| Formula | Case | Theory | Average volume per atom [Å³ per atom] |
|---|---|---|---|
| zinc-blende SiGe | under uniaxial strain of +0.75% in the [110] direction | WC | 21.5 |